Calculated properties

Q: What does HSE06+D3(BJ) give for a two-dimensional structure of NiV$_{2}$Se$_{6}$ in C2/m (2 ML)?
A: The electron work function is 5.28 eV.

Task: estimate the r²SCAN result for a thin (110)-oriented layer of MgZrZn$_{2}$ (thickness: approx. 9 Å).
Answer: electron work function 3.85 eV

Task: estimate the rVV10 result for a two-dimensional structure of HfTiSSe$_{3}$ in Pm (3 ML).
Answer: electron work function 5.54 eV

Task: estimate the MS-PBEl result for a thin (101)-oriented layer of Sc$_{3}$PdGa$_{2}$ (t$_{film}$ ≈ 9 Å, surface ∥ parent {310}_cubic, outermost Ga → In).
Answer: electron work function 3.35 eV